{"compound": "free-standing (110) slab of polar orthorhombic (Pca21) ZrO2 with 8 cation layers", "system": "c is the polar axis, 3 O exchanged for 2 N, 1× per 37 Å² on each surface", "method": "r2SCAN+rVV10", "remark": "not checked against measurements", "in-plane surface stress τ in the direction of the 5.08 Å cell vector (positive in tension) [N/m]": -3.13, "surface stress perpendicular to the 5.08 Å cell edge (tensile positive) [N/m]": 3.31, "unsigned shear surface stress along the cell's 5.08 Å side [N/m]": 0.01}